First-principles data

DFT-r2SCAN run on WC-type NbN (P-6m2), neutral H interstitial, under -0.8% of biaxial strain in the (0001) plane, 36-atom cell finished: N(E) within ~0.4 eV of E_F = 0.075 states/eV per atom
DFT-r2SCAN run on C40 VSi2 (P6422), titanium incorporated on the vanadium sublattice, 16.7% Ti-doped finished: N(E) within ~0.4 eV of E_F = 0.392 states/eV per atom
DFT-PBEsol run on rock-salt TiN (Fm-3m), Mn substituting for Ti, 1 in 16 finished: N(E) within ~0.4 eV of E_F = 0.451 states/eV per atom, spin polarisation in the vicinity of the Fermi level = 10.70 %, net magnetic moment of the simulation cell (spin only) = 3.701 μ_B, maximum local spin moment = 2.990 μ_B
TPSS run on Mg17InAl3Sn3 (C2) finished: N(E) within ~0.4 eV of E_F = 0.422 states/eV per atom
rSCAN run on hexagonal NbSi2 finished: N(E) within ~0.4 eV of E_F = 0.300 states/eV per atom
r2SCAN+rVV10 run on Ti3AlC2 MAX phase finished: N(E) within ~0.4 eV of E_F = 0.295 states/eV per atom
DFT-r2SCAN run on Pt3PdGeSi3 (Pm), neutral missing germanium atom, 32-atom host supercell finished: N(E) within ~0.4 eV of E_F = 0.230 states/eV per atom
DFT-PBE run on Ge3Si2C3 (P3m1), neutral antisite germanium on the silicon sublattice (site 1 of 2), 32-atom host supercell finished: N(E) within ~0.4 eV of E_F = 0.128 states/eV per atom
r2SCAN+rVV10 run on YNi2B2C (I4/mmm), neutral missing boron atom, 30-atom host supercell finished: N(E) within ~0.4 eV of E_F = 0.299 states/eV per atom
DFT-r2SCAN run on Hf6C5 (C2/m), chlorine incorporated on the carbon sublattice (site 3 of 3), 6.67% Cl-doped finished: N(E) within ~0.4 eV of E_F = 0.266 states/eV per atom
rSCAN run on PdCu3 (P4/mmm), gold incorporated on the palladium sublattice, biaxial ε_∥ = -2% on (001), 25% Au (remark: doubtful: the cell isn't fully relaxed) finished: N(E) within ~0.4 eV of E_F = 0.281 states/eV per atom
DFT-PBE run on D022 VAl3 finished: N(E) within ~0.4 eV of E_F = 0.294 states/eV per atom